First-principles data

Within RPBE on r2SCAN geometries, Rh-for-W substitution in amorphous WN (mean over sites) (remark: not checked against measurements; a learned potential made the glass; some hops end in hardly any well; some hops differ from the host atom's; only 2 sites gave a value; sites were chosen for an easy hop of the host's atom) is found to have an activation energy of the vacancy hop relative to that of W itself (difference in barriers minus vacancy binding) of -0.42 eV.